First-principles data

IrSn2 in No. 225 was studied in HISS+SOC, where its density of states within about 0.4 eV of the Fermi energy equals 0.312 states/eV per atom.

Cu substituting for Ag (site 3 of 3) in ZrAg5 in P4/mmm (1 in 20) was studied in r²SCAN, where its density of states within about 0.4 eV of the Fermi energy equals 0.484 states/eV per atom.

Within PBEsol, Zr2TiCN2 in No. 156 is found to have a density of states within about 0.4 eV of the Fermi energy of 0.324 states/eV per atom.

Zn at the Cu position (Zn_Cu) in Pd7Cu2 in No. 162 (16.7% Zn-doped) was studied in PBEsol, where its density of states within about 0.4 eV of the Fermi energy equals 1.161 states/eV per atom.

S at the O position (S_O) (next to 2 Ru) in Ba3ZrRu2O9 in No. 194 (substitution level 1/18) was studied in HSE06 (remark: doubtful: the cell isn't fully relaxed), where its density of states within about 0.4 eV of the Fermi energy equals 0.103 states/eV per atom.

Ca2MnPd7P3 in No. 119 was studied in PBEsol, where its density of states within about 0.4 eV of the Fermi energy equals 0.422 states/eV per atom, its degree of spin polarisation around EF equals 7.76 % and its max. atomic spin moment ms equals 4.127 μ_B.

HfCr3Ge2 in No. 194 was studied in PBEsol (remark: doubtful), where its density of states within about 0.4 eV of the Fermi energy equals 0.656 states/eV per atom, its degree of spin polarisation around EF equals -54.57 % and its max. atomic spin moment ms equals 1.492 μ_B.

Within PBEsol, Ni at the Co position (Ni_Co) (next to 6 Co, 1 Mg and 7 Ti) in MgTi3Co4 in No. 166 (substitution level 1/16) is found to have a density of states within about 0.4 eV of the Fermi energy of 0.801 states/eV per atom, a degree of spin polarisation around EF of 15.32 %, a total spin magnetic moment of the cell of 6.07 μ_B and a max. atomic spin moment ms of 0.646 μ_B.